DFT results

transition-state theory on RPBE//r2SCAN+rVV10 predicts that the reaction O-Mg(C5H5)* + N2H4 → O-Mg(NHNH2)* + CpH (co-reactant's ligand exchange; following O-H* + MgCp2 → O-Mg(C5H5)* + CpH; the grafted Mg is bonded to one O and one OH of the surface) on α-cristobalite SiO<sub>2</sub>(101) surface with 4.9 single silanol groups/nm² (periodic cell with a 1.63 nm² cross section) (remark: r2SCAN+rVV10 missed its lab check on barriers; a lower path may exist) has a log10 of the rate of crossing the barrier in s⁻¹ (from the gas at 1 Torr, per free site, 200 °C) of -3.1, a log10 of the rate of crossing the barrier in s⁻¹ (from the gas at 1 Torr, per free site, 300 °C) of -2.4, a log10 of the rate of crossing the barrier in s⁻¹ (from the gas at 1 Torr, per free site, 400 °C) of -1.8, a log10 of the rate constant of crossing the barrier in s⁻¹ (from the adsorbed state, 100 °C) of 3.7, a log10 of the rate constant of crossing the barrier in s⁻¹ (from the adsorbed state, 200 °C) of 5.5 and a log10 of the rate constant of crossing the barrier in s⁻¹ (from the adsorbed state, 300 °C) of 6.7.
DD-RSH-CAM predicts that Ce on Sc's site in ScAl7N8 in Cm (an ordered alloy) (remark: not checked against measurements) has an emission width at 300 K (hole capture at charge 0) of 0.69 eV.
HSE06 predicts that O vacancy near the amorphous Al<sub>2</sub>O<sub>3</sub>/amorphous SiO<sub>2</sub> interface (0.5 Å from interface 2 on the amorphous Al<sub>2</sub>O<sub>3</sub> side) (remark: one site in one model; shallow levels aren't counted; includes a wider rearrangement of the stack; a lower structure may be missing) has a stable charge with the Fermi level at the VBM of amorphous Al2O3 of 2 e and a stable charge with the Fermi level at the CBM of amorphous Al2O3 of 0.00 e.
LDA + Kubo-Greenwood on PBEsol geometries gives randomly distributed substitutional Sn on Si sites in orthorhombic nickel monosilicide (NiSi) in Pnma, No. 62 (12.0 defects per 100 lattice sites, i.e. 24% of the Si sublattice, static lattice, directionally averaged) a residual resistivity of 28.1 μΩ cm and a residual resistivity per defect concentration of 2.3 μΩ cm per % of sites.
r2SCAN gives the Li<sub>Ga</sub>-Cl<sub>O</sub> complex in β-gallia in C2/m, No. 12 (charge -1, Ga position with CN 4 and d(Ga–O) = 1.84–1.87 Å, plus O position with CN 3 and d(O–Ga) = 1.84–1.94 Å) (remark: such values missed their lab check, which had only other elements) an initial-state Ga 2p binding-energy shift from the perfect crystal (mean over 2 atoms 3.0 Å from the defect's centre) of -0.67 eV, an initial-state Ga 2p binding-energy shift from the perfect crystal (mean over 2 atoms 3.1 Å from the defect's centre) of 0.15 eV, an initial-state Ga 2p binding-energy shift from the perfect crystal (mean over 2 atoms 3.6 Å from the defect's centre) of -0.61 eV, an initial-state Ga 2p binding-energy shift from the perfect crystal (one atom 3.7 Å from the defect's centre) of -0.53 eV and an initial-state Ga 2p binding-energy shift from the perfect crystal (one atom 4.1 Å from the defect's centre) of -0.31 eV.
HSE06-D3(BJ) on r2SCAN+rVV10 geometries gives a bilayer of GaSe-type GaInSe2 (Se-Ga-In-Se from the bottom) on GaSe-type GaInSe2 (Se-In-Ga-Se from the bottom) midway between AbbA BaaB and AbbA CbbC stacking (sites lettered from the bottom, anions in capitals) (remark: not checked against measurements; sensitive to the layer spacing, which this method didn't relax) an energy relative to AbbA BaaB stacking of 19.66 meV per unit cell.
r2SCAN+rVV10 gives an isolated Mg adatom on H-covered Si(111) (H bound 1:1 to the top-layer Si atoms) (remark: this method missed its lab check on metal adatoms) an adsorption energy from the free atom (negative if bound) of -0.107 eV.
HSE06 gives a Si atom (bonded to 2 O at 1.62 to 1.65 Å and 2 Si at 2.31 to 2.32 Å; bonded to the added O; 2.5 Å into the Si from the interface) at a regular Si-Si bond with added O (charge 0; 1.5 Å into the Si from the interface) in a stack of SiO<sub>2</sub> film on the Si(001) substrate in model 3 (remark: one small model of the interface) an intrinsic-atomic-orbital (IAO) charge of Si (ground state) of 1.05 e.
HSE06 gives Mn<sub>Ti</sub> in tetragonal strontium titanium oxide (charge -1, spin 2, about C1 symmetry, nucleus: O with 1 Ti at 1.83 Å, 1 Mn at 2.09 Å and 4 Sr at 2.65 to 2.82 Å, 2.09 Å from the atom with the most spin, mean of 2 alike) (remark: some of the distortion may be the host's own) a net p spin on the atom (in its PAW sphere) of 0.038 electrons.
HSE06 on r2SCAN geometries predicts that a Ga atom (bonded to 4 O at 1.83 to 1.87 Å) (the higher in coupling of 2 such) in amorphous phase of In-Ga-Zn-O with 1:4:1 cation stoichiometry (quenched sample no. 8, free of defects) (remark: such values missed their lab check; a learned potential made the glass) has a quadrupole coupling C_Q of ⁷¹Ga of 17.4 MHz.
r2SCAN+rVV10 predicts that one Pb atom on free-standing graphene with a divacancy whose 4 rim atoms are replaced by O (where it lands) (remark: this method missed its lab check) has a distance from the sheet's mid-plane of 1.39 Å.
r2SCAN ΔSCF on r2SCAN+rVV10 geometries gives a surface Ti atom (bonded to 5 O and H; 1.7 Å below the adsorbate-free surface's top heavy atom) beside intact adsorbed SiH2Cl2 on hydroxyl-covered anatase TiO<sub>2</sub>(001) with a terminal OH density of 4.7 × 10¹⁴ cm⁻² (surface coverage 0.78 nm⁻²) (remark: its lab check passed, but had no case like this; the real surface's full reconstruction is left out; partly dissociated, with a bond stretched by over 18%; less sure for a transition metal in a compound) a core-level Ti 2p3/2 binding-energy shift (relative to the substrate's own line) of 0.06 eV, an initial-state part of the Ti 2p3/2 shift (relative to the substrate's own line) of -0.03 eV and a final-state (screening) part of the Ti 2p3/2 shift (relative to the substrate's own line) of 0.09 eV.
r2SCAN+rVV10 gives the ligand transfer F* + SiHCl(CH3)2 → Cl* + SiHF(CH3)2, which hands Cl to a top La atom (originally bonded to 9 F) on (0001)-oriented LaF<sub>3</sub> surface (lateral cell area of 1.33 nm²) (remark: not checked against measurements) an energy of the most strongly bound state found (relative to the separated reactants) of -1.31 eV and a reaction energy (from the most strongly bound state found to the separated products) of 0.76 eV.
PBEsol ΔSCF on HSE06 geometries predicts that a Si atom (bonded to 4 N at 1.68 to 1.88 Å; 2.4 Å from the defect's centre; 4.4 Å into the amorphous Si3N4 from the interface at the N face (000-1) of Al0.25Ga0.75N) at an N vacancy (charge +3; 5.3 Å into the amorphous Si3N4 from the interface at the N face (000-1) of Al0.25Ga0.75N) in a stack of Si<sub>3</sub>N<sub>4</sub>/Al<sub>0.25</sub>Ga<sub>0.75</sub>N (polar faces) (remark: atoms' shifts narrowly missed their lab check; one small model of the interface; includes a wider rearrangement of the stack; atoms move off their sites; the frozen core made Si's shifts 12% too large in test molecules) has a core-level Si 2p binding-energy shift (relative to the same atom without the defect) of 1.05 eV, an initial-state part of the Si 2p shift (relative to the same atom without the defect) of 1.07 eV and a final-state (screening) part of the Si 2p shift (relative to the same atom without the defect) of -0.02 eV.
HISS gives Si on Hf's site next to a vacancy of O in HfZrO4 in Pc (on the O site with 2 Hf + 1 Zr neighbours at a mean 2.11 Å, net spin 1 μB at charge -1 and 0 μB at charge -2) (remark: it has rearranged away from the named sites; the host also self-traps holes; such values missed their lab check) a vertical emission energy if radiative (hole capture at charge -2) of 4.47 eV.
RPBE//rev-vdW-DF2 predicts that the reaction Ni(Me-amd)2(g) + 5 AlH3(N(CH3)3)(g) → NiAl3(s) + 2 AlH2(Me-amd)(g) + 5 N(CH3)3(g) + 11/2 H2(g) (Me-amd: N,N'-dimethylacetamidinate) (remark: this method missed its lab check, putting depositions too far uphill) has a reaction free energy with each gas at 1 bar (200 °C) of -8.90 eV, a reaction free energy with each gas at 1 bar (300 °C) of -9.70 eV and a reaction free energy with each gas at 1 bar (400 °C) of -10.51 eV.